Calculated properties

Crystal; Theory; Binding energy [meV/Å²]; Spacing [Å]; Interface dipole [eV]
MgI2 on MoSSe; r2SCAN+rVV10; 12.3; 3.71; -0.0894